Compound & Space group & System & Functional & Work function [eV] \\
\hline
CoSn4(110) & Ccce & 8.2-Å-thick slab & DFT-PBEsol & 4.32 \\